Computed values

InS (P63/mmc) by PBE+D3(BJ) -> hole mass (harmonic mean over directions) 0.260 m_e